Formula & Case & Functional & Remark & log10 reaction rate (s⁻¹ per free site, from gas, 1 Torr, 25 °C) & log10 reaction rate (s⁻¹ per free site, from gas, 1 Torr, 250 °C) & log10 reaction rate (s⁻¹ per free site, from gas, 1 Torr, 600 °C) \\
\hline
(101) face of α-cristobalite SiO2 carrying 4.9 NH2 per nm² & etch step (*O)2SiF2 + HCl(g) → (*O)SiClF2 + *OH (HCl breaking the Si-O back bond; once the site has reacted with 1 HF), A_cell = 1.63 nm² & transition-state theory on rev-vdW-DF2//r2SCAN+rVV10 & r2SCAN+rVV10 missed its lab check on barriers; the surface is metastable, as it has a lower form & -14.1 & -7.2 & -3.4 \\